Calculated properties

beta-Ga2O3 in C2/m, No. 12, complex of a Zn dopant on a Ga site and a S dopant on an O site, charge -1, on the O site with 3 Ga at 1.84 to 1.94 Å and the Ga site with 4 O at 1.84 to 1.87 Å, atom: S with 1 Zn at 2.21 Å, 2 Ga at 2.25 Å and 4 O at 2.85 to 2.86 Å, part of the defect; r2SCAN ΔSCF (remark: such values missed their lab check, which had only other elements); S 2p binding energy minus that of sulfur substituting for oxygen in charge state 0: -0.76 eV; S 2p initial-state CLS vs. S_O (q = 0): -0.72 eV; S 2p XPS shift due to final-state effects (referenced to sulfur substituting for oxygen in the 0 charge state): -0.04 eV
amorphous In-Ga-O with In:Ga = 1:1, O atom (bonded to 1 In and 2 Ga; 3.11 Å from the defect) at an O vacancy (charge +2; the missing O was bonded to 1 In and 2 Ga; nearest metals Ga at 2.2 Å, Ga at 2.3 Å, In at 2.5 Å, Ga at 2.8 Å and Ga at 3.6 Å); r²SCAN (remark: not checked against measurements; a learned potential made the glass; without the cell's charged background, about 0.2 eV higher per unit of positive charge; with the core hole its sign may differ); initial-state O 1s core-level binding energy shift relative to the O average in the defect-free film: 0.71 eV; initial-state O 1s core-level binding energy shift relative to the same atom in the defect-free structure: 0.26 eV
clean rutile GeO2(110), ordered monolayer of the amine C10H6F17N (R-NH2 → RNH2*, R = 1H,1H,2H,2H-perfluorodecyl), surface density 2.24 molecules per nm², 2 in each cell; rev-vdW-DF2 (remark: sensitive to the slab's thickness); number of gauche torsions along the tails, N_g: 0 per cell; average number of bonds to the surface: 1 per molecule; average N–Ge bond length (molecule–surface): 2.10 Å
initially bare Si(100), with buckled dimers (p(2×2)), then modified (added HCl: 3.4 per nm²), recoil ejection of H from the surface, kick along the outward normal to the H atom, which has 1 H-Si bond to the surface and lies 0.52 Å below the highest atom, 1.18 nm² cell at 0 K, one trajectory after a recoil of 3.722 eV; r2SCAN molecular dynamics; perpendicular kinetic energy E_⊥ of H at 2.13 fs: 2.61 eV; perpendicular kinetic energy E_⊥ of H at 4.94 fs: 1.17 eV; perpendicular kinetic energy E_⊥ of H at 9.17 fs: 0.50 eV; perpendicular kinetic energy E_⊥ of H at 15.22 fs: 0.24 eV
clean 4H-SiC(11-20), etch step Br2(g) → Br (on 1 C and 1 Si) + Br (on 1 Si) (Br2 breaking its Br-Br bond), surface area of 1.07 nm² per cell; r2SCAN+rVV10 (remark: not checked against measurements); adsorption energy of the reactant in the initial state, negative when bound: -1.41 eV; reaction energy from the separated reactants to the product: -2.17 eV; reaction energy of the same dissociation from separated reactants to the lowest-energy product found (bonding may differ from the equation): -3.24 eV
gaseous CoH(iPr-amd), name: (N,N'-diisopropylacetamidinato)hydridocobalt; binary-encounter-Bethe (BEB) theory on G0W0 levels//ωB97X-D3(BJ) (remark: not checked against measurements); Maxwellian-averaged ionization rate coefficient at an electron temperature of 2 eV: 8.8e-16 m³/s; Maxwellian-averaged ionization rate coefficient at an electron temperature of 3 eV: 6.3e-15 m³/s; Maxwellian-averaged ionization rate coefficient at an electron temperature of 5 eV: 3.9e-14 m³/s; Maxwellian-averaged ionization rate coefficient at an electron temperature of 10 eV: 2e-13 m³/s
AlN(0001), with three F for every four top Al atoms, surface Al atom (bonded to 3 N; 2.1 Å below the adsorbate-free surface's top heavy atom) beside reacted InMe3 (split into C2H6In (on Al and F) and CH3 (on Al)), coverage 1.00 per nm²; r2SCAN ΔSCF on r2SCAN+rVV10 geometries (remark: its lab check passed, but had no case like this; the slab has an unscreened polarization field; other products may be lower); final-state component of the Al 2p3/2 CLS (referenced to the substrate line): 0.18 eV
CaMgSi2O6 with an amorphous structure, reaction Si-O + NH3 → Si-NH2 + H-O of one molecule with one Si-O bond, at one 1.65 Å bond picked for a low product, with the attacked Si bonded to 4 O, and the leaving O to 1 Si and 2 Mg at angles of 113° and 125° to the bond, with the molecule beside it, before it reacts; r2SCAN+rVV10 (remark: a learned potential made the glass; other bonds change too); Si···O separation of the attacked centre and the leaving atom: 1.65 Å; r(Si_attacked–N_molecule): 4.40 Å; separation of the migrating hydrogen from the molecule-derived nitrogen: 1.01 Å; O···H distance (leaving atom to transferred atom): 5.29 Å
amorphous In-Ga-Zn-O (In:Ga:Zn = 1:3:2), Ga atom (bonded to 4 O; 3.34 Å from the defect) at an O vacancy (charge +2; the missing O was bonded to 2 In and 1 Ga; nearest metals In at 2.2 Å, Ga at 2.8 Å, In at 3.0 Å, Zn at 3.2 Å and Ga at 3.3 Å); r²SCAN (remark: not checked against measurements; a learned potential made the glass; without the cell's charged background, about 0.2 eV higher per unit of positive charge; with the core hole its sign may differ); initial-state Ga 1s core-level binding energy shift relative to the Ga average in the defect-free film: 0.03 eV; initial-state Ga 1s core-level binding energy shift relative to the same atom in the defect-free structure: 0.09 eV
reaction Hf(N(CH3)2)3(NH)* → Hf(HN(CH3)2)(N(CH3)2)2N* on Hf/N-terminated HfN(100); RPBE//rev-vdW-DF2 (remark: this method puts whole depositions too far uphill); reaction energy at infinite separation of the adsorbed species: 0.77 eV
formation of Hhfac* and OH* from hfac* and H2O* on Rh(100), Hhfac: hexafluoroacetylacetone (enol), hfac: hexafluoroacetylacetonate; rev-vdW-DF2; transition-state O–H bond length for the bond being broken: 1.51 Å; r(O···H) of the newly forming bond in the transition structure: 1.06 Å; abs(ν_imag) at the TS, rigid slab: 122 cm⁻¹; q_ads(TS), net Bader charge: -1.13 e; ZPVE correction to the forward barrier height: -0.01 eV
an O dangling bond (backed by one Hf) near the interface of amorphous HfO2 on monolayer MoS2, 1.4 Å into the amorphous HfO2 from interface 1, total charge 0, reaction: O-H + H′2 → O-H′ + HH′; RPBE (remark: one path at one site in one model; more than one step, with one saddle converged; not checked against measurements); transition-state energy relative to the isolated neutral passivated site and gas-phase H2: 1.98 eV